Formula; Case; Functional; Remark; Shortest adsorbate–surface Cl–W distance [Å]; Shortest adsorbate–surface Ga–W distance [Å]; Maximum change in Ga–Cl bond length upon adsorption [Å]
GaCl3 adsorbed on bare W(110); coverage 0.88 per nm², intact; r2SCAN+rVV10; at best metastable, as a reacted form is lower in r2SCAN+rVV10; 2.71; 2.62; 0.209